DFT results

[DFT-LDA] Hf18Si19 in P-4m2: V/N = 16 Å³/atom
[DD-r²SCANH with spin-orbit coupling] BaSrO2 in R-3m: difference between the lowest direct and fundamental band gaps (E_dir − Eg) in DD-r2SCANH = 0.00 eV
[r²SCAN] BaFe2Al9 in P6/mmm, interstitial H: binding energy Eb of one inserted H atom = 0.30 eV, relaxation volume Ω_rel of an interstitial hydrogen atom = 1.7 Å³, net cell magnetic moment change ΔM for one added H atom = 0.00 Bohr magnetons
[r²SCAN] antiperovskite Cr3AsN (remark: the magnetic order is undecided): maximum local magnetic moment = 2.56 Bohr magnetons, magnetization = 0.21 T, abs((N_↑ − N_↓)/(N_↑ + N_↓)) at EF = 13 %, FM stabilisation energy against the most favourable competing order = -255 meV per magnetic atom
[HSEsol] ScGaO3 in Pnma: formation energy = -2.9 eV per atom
[r²SCAN] NiTcSi14N32 in P-1: density ρ = 4.61 g cm⁻³, energy relative to competing phases = 417 meV atom⁻¹, E_coh = 5.25 eV per atom
[r²SCAN+rVV10] Ca6Cd2As2S5 in R-3m: formation energy = -1.9 eV per atom
[r²SCAN] Ti3AsS3 in P6_3/m: density ρ = 3.73 g cm⁻³, energy relative to competing phases = 36 meV atom⁻¹, E_coh = 5.12 eV per atom, DOS at the Fermi level = 0.58 per eV per atom
[HSE] CaCd3Sb4O14 in R-3m: calculated min. direct gap = 2.56 eV, calculated fundamental gap including spin–orbit effects = 2.30 eV
[r²SCAN] TiFeCo in Imma, (301) surface: vacuum work function = 4.0 eV
[r²SCAN] Sc3Zr2Ni5Sn5 in Imm2: density ρ = 6.95 g cm⁻³, energy relative to competing phases = 11 meV atom⁻¹, E_coh = 4.85 eV per atom, DOS at the Fermi level = 0.79 per eV per atom
[r²SCAN] GdTi4C2O4 (130) surface in Cmc2_1: vacuum work function = 2.5 eV